slab of Pca2_1 Hf<sub>0.5</sub>Zr<sub>0.5</sub>O<sub>2</sub>(111) in contact on both sides with the (111) surface of short-circuited iridium electrodes, 6 cation planes thick, ordered alloy, fcc Ir strained to fit the film, abrupt single-domain model, polarization counted from cubic fluorite, polarized from bottom to top, with one O vacancy just above cation plane 4 from the bottom (by its place in the cubic fluorite), on a site that is fourfold in the bulk, one per 45 Å², neutral cell by spin-polarized r²SCAN+rVV10 on geometries relaxed without spin (remark: not checked against measurements) → vacancy formation energy E<sub>f</sub> (O<sub>2</sub> reference at 0 K, no correction) 6.24 eV
a shorted capacitor of wurtzite AlN (0001) between Al(111) electrodes, 8 cation planes thick, fcc Al strained to fit the film, abrupt single-domain model, polarized from bottom to top, with one N vacancy in the outermost layer at the bottom interface, one per 58 Å², neutral cell by RPBE on r²SCAN+rVV10 geometries (remark: not checked against measurements; an electrode reconstructed) → vacancy formation energy E<sub>f</sub> (N<sub>2</sub> reference at 0 K, no correction) 3.07 eV